formula	system	functional	remark	¹¹⁵In quadrupole coupling C_Q (eQV_zz/h) [MHz]
a-InGaZnO4 at a low density of 5.53 g/cm³	In atom (bonded to 5 O; 3.98 Å from the defect) at an O vacancy (charge 0; the missing O was bonded to 1 In, 1 Ga and 1 Zn; nearest metals Zn at 1.4 Å, Ga at 1.7 Å, In at 1.9 Å, Zn at 2.8 Å and Zn at 3.4 Å)	HSE06 on r²SCAN geometries	such values missed their lab check, which had only other elements; a learned potential made the glass	-271